DFT results

Compound & Space group & System & Theory & Result \\
\hline
Ba$_{2}$Rh & P$\bar{3}$m1, No. 164 & neutral C$_\text{i}$, calculated in a cell of 36 atoms & r²SCAN & average DOS within approximately ±0.4 eV of the Fermi level 0.582 states/eV per atom \\
LaCo$_{4}$Al & P$\bar{6}$m2, No. 187 & Sr$_\text{La}$, 1 of 6 replaced & GGA-PBEsol & average DOS within approximately ±0.4 eV of the Fermi level 1.173 states/eV per atom; spin polarization near E$_{F}$ -55.82 %; net μ$_{spin}$ per cell 24.58 μB; maximum spin magnetic moment on a single atom 1.470 μB \\
Rh$_{3}$Al & P4/mbm, No. 127 & - & r²SCAN+rVV10 & average DOS within approximately ±0.4 eV of the Fermi level 0.789 states/eV per atom \\
YPtP & P$\bar{6}$m2, No. 187 & Sc$_\text{Y}$, 1 of 12 replaced & rMS-RPBEl & average DOS within approximately ±0.4 eV of the Fermi level 0.370 states/eV per atom \\